Calculated properties

According to DFT (r2SCAN), V<sub>3</sub>SiC in Cmcm has a work of adhesion at the interface with Cu(001) calculated with the r2SCAN functional of 2.83 J/m², a r2SCAN interface energy with Cu(001) of 1.97 J/m² and a W<sub>ad</sub>/W<sub>coh</sub> with Cu(001) (r2SCAN) of 0.809. At the DFT (r2SCAN) level, LaMoN<sub>3</sub> in C2/c (partner: Cu(001)) shows a work of adhesion at the interface with Cu(001) calculated with the r2SCAN functional of 0.79 J/m².